r2SCAN meta-GGA predicts that an O atom (bonded to 2 Ga and 1 Zn; 2.70 Å from the defect) at an O vacancy (charge 0; the missing O was bonded to 2 Ga and 1 Zn; nearest metals Zn at 1.4 Å, Ga at 1.7 Å, Ga at 3.0 Å, Ga at 3.1 Å and Ga at 3.4 Å) in non-crystalline Ga-Zn oxide of metal composition Ga:Zn = 1:1 (remark: not checked against measurements; a learned potential made the glass; with the core hole its sign may differ) has an initial-state O 1s binding-energy shift (relative to its element's mean in the defect-free film) of -0.44 eV and an initial-state O 1s binding-energy shift (relative to the same atom without the defect) of -0.12 eV.
ωB97X-D3(BJ) gives the initial complex of HfHF3 with AlH3 on the gas-phase ligand-exchange pathway to HfH2F2 + AlH2F (S = 0) an entropy at 298 K and 1 bar relative to the separated reactants of -154.3 J/(mol K), a Hf-Al distance (additional bond between the two reactants) of 2.66 Å, a Hf-Al Mayer bond order (additional bond between the two reactants) of 0.51, a Hf-H distance (additional bond between the two reactants) of 2.15 Å, a Hf-H Mayer bond order (additional bond between the two reactants) of 0.31 and a H-Al distance (additional bond between the two reactants) of 1.66 Å.
B3LYP-D4/C-PCM gives intermediate IM1 of aqueous-phase Si–N cleavage by H3PO4 in the Si3N4 model cluster SiF3-NHSiH3 (no further explicit waters, etchant at 1 mol/L, associative path; at this point: adduct) a Si-N distance (bond to the leaving group) of 1.701 Å, a Si-O distance (new bond) of 1.917 Å and an angle between the new bond and the bond to the leaving group of 87 degrees.
RPBE//r2SCAN+rVV10 predicts that the reaction B-O-H* + ZrCl4 → B-O-ZrCl3* + HCl (next cycle's ligand exchange; following O-H* + BCl3 → O-BCl2* + HCl and then O-BCl2* + H2O → O-BCl(OH)* + HCl and then O-BCl(OH)* + H2O → O-B(OH)2* + HCl; the grafted B is bonded to one O of the surface) on (101) face of α-cristobalite (SiO2) bearing 4.9 single silanols (≡Si–OH) per square nanometre (calculated in a cell of 1.63 square nanometers) (remark: not checked against measurements) has an adsorption energy before reaction (negative if bound) of 0.15 eV, a reaction energy (from the separated reactants to the separated products) of 0.43 eV, a reaction energy (from the separated reactants to the separated products, at the best site found) of 0.33 eV, a reaction energy (from the separated reactants to the adsorbed products, before desorption) of 0.48 eV and a desorption energy of the gaseous product of -0.05 eV.
r2SCAN+rVV10 on rescaled rev-vdW-DF2 geometries predicts that substitutional Ru at the Si site 2.6 Å below the Si/Ti-terminated Ti5Si3(0001) surface (remark: the same calculation in rev-vdW-DF2 missed its lab check on pure metals; the slab may have a lower magnetic state; run without spin, though it may be magnetic) has a substitution energy (Ru taken from solid Ru, Si returned to solid Si) of 1.38 eV.
PBEsol ΔSCF on HSE06 geometries gives an O atom (bonded to 3 Zr at 1.99 to 2.24 Å; 2.4 Å from the defect's centre; 0.7 Å into the amorphous ZrO2 from the interface) at an O vacancy (charge -1; spin moment 1 μB; 1.9 Å into the amorphous ZrO2 from the interface) in a stack of ZrO2 on Al2O3 (both amorphous) (remark: atoms' shifts narrowly missed their lab check; one small model of the interface; the mean of any spin-split line) a core-level O 1s binding-energy shift (relative to the same atom without the defect) of -0.09 eV.
r2SCAN ΔSCF on r2SCAN+rVV10 geometries predicts that an S atom (in CH3S; bonded to C, and to 2 Zr of the surface; accepting an H bond from O) of reacted MeSH (split into CH3S (on Zr) and H (on O)) on bare monoclinic ZrO2(-111) (coverage 0.75 per nm²) (remark: not checked against measurements; other products may be lower) has a core-level S 2p3/2 binding-energy shift (relative to S bonded to H and C in gaseous MeSH) of -2.81 eV, an initial-state part of the S 2p3/2 shift (relative to S bonded to H and C in gaseous MeSH) of -0.38 eV and a final-state (screening) part of the S 2p3/2 shift (relative to S bonded to H and C in gaseous MeSH) of -2.43 eV.
a mean-field microkinetic model on RPBE//rev-vdW-DF2 (worse than guessing on published processes) predicts that thermal ALD of CuAl on Al/Cu-terminated η2-CuAl(001) (axes b < c < a) from Cu(P(CH3)3)Cp, then AlCl3, then H2 (doses: 10 Pa for 2 s then 100 Pa for 10 s then 100 Pa for 10 s, with 5 s purges) (remark: this model missed its lab check; the precursor already loosens a ligand as it lands; the model has no sink for the precursor's carbon, so any that stays limits growth; saturation is unsure, as dense layers rebuild the surface; no growth of CuAl; that may be false, as this functional puts deposition too far uphill) has a net Al growth per cycle (200 °C) of 0.00 atoms/nm² and a net Cu growth per cycle (200 °C) of 0.12 atoms/nm².
HSE06+D3(BJ)//r2SCAN+rVV10 predicts that a 6-atom Cu cluster on the bare, p(2×2)-reconstructed Ge(100) surface with buckled dimers (lowest-energy isomer identified, without surface reaction) (remark: the same calculation in r2SCAN+rVV10 missed its lab check; an atom lies within the surface; includes the cost of raising sunken adatoms to the surface; rests on an intact structure that is metastable against reacting with the surface) has a binding energy per atom against isolated adatoms (positive if bound) of 0.13 eV.
r2SCAN+rVV10 gives Ge on Te's site in Bi3SbTe6 (R-3m) (an ordered alloy, on the 6c site with 3 Bi neighbours at a mean 3.07 Å) a distance from the Ge atom to its nearest neighbour, Te (charge +4) of 2.77 Å and a displacement of the Ge atom from the lattice site (charge +4) of 1.46 Å.
RPBE//rev-vdW-DF2 gives the reaction Ti(N(CH3)2)Cl2* → Ti(N(CH3)2)Cl* + Cl* on Si-terminated C49-TiSi2(021) (axes a < c < b) an activation barrier from the adsorbed reactant of 0.33 eV.
PBEsol on r2SCAN geometries gives dissolved In in MoC (P-6m2) (rich limits set by the pure elements or spontaneous vacancies, ignoring other compounds) (remark: not checked against measurements) an equilibrium activation energy of diffusion as an interstitial, from its most stable site (Mo-rich) of 8.97 eV and an equilibrium activation energy of diffusion as an interstitial, from its most stable site (C-rich) of 9.42 eV.
r2SCAN+rVV10//rev-vdW-DF2 gives the reaction ScCl3(g) + 7/2 Si2Cl6(g) → ScSi(s) + 6 SiCl4(g) (remark: this method missed its lab check, putting depositions too far uphill) an electronic reaction energy of -0.16 eV, a reaction free energy with each gas at 1 bar (200 °C) of -0.68 eV, a reaction free energy with each gas at 1 bar (300 °C) of -0.77 eV and a reaction free energy with each gas at 1 bar (400 °C) of -0.84 eV.
r2SCAN meta-GGA gives Re_W in 2H-WSe2 (overall spin moment 1 μB when the defect charge is 0, 0 μB when it is -1) (remark: one charge would lose its carrier to a band; from an extrapolated curve; such barriers missed their lab check, and real ones can be far lower) a Marcus capture barrier (electron capture at charge 0) of 0.09 eV, a classical capture barrier from the configuration-coordinate curves (hole capture at charge -1) of 2.25 eV and a Marcus capture barrier (hole capture at charge -1) of 2.46 eV.
PBEsol ΔSCF on r2SCAN+rVV10 geometries predicts that a surface O atom (bonded to 2 Hf, and to Al of the adsorbate; 0.7 Å below the adsorbate-free surface's top heavy atom) beside the adsorbed product of the step O-AlMe(OiPr)* + H2O → O-Al(OH)(OiPr)* + CH4 (earlier: AlMe2(OiPr) monomer binds at O-H and loses Me as CH4) on surface-hydroxylated m-HfO2(-111) (2.3 OH_t and 2.3 OH_br per nm²) (surface coverage 0.76 nm⁻²) (remark: its lab check passed, but had no case like this; the product may have lower forms) has a core-level O 1s binding energy (from the vacuum level of the adsorbate-free surface, calibrated to one measured line) of 535.38 eV and a core-level O 1s binding-energy shift (relative to the substrate's own line) of 0.04 eV.
r2SCAN+rVV10 gives a shorted capacitor of wurtzite AlN (0001) between Pt(111) electrodes (8 cation planes thick, fcc Pt strained to fit the film, abrupt single-domain model, with 1 N added for each outermost cation at its top interface, at the top electrode) (remark: this method missed its lab check; an electrode reconstructed; includes any change in the interface's bonding) a change in the electron barrier on polarization switching (pointing away from the electrode minus toward it) of 1.74 eV and an effective screening length of 0.059 Å.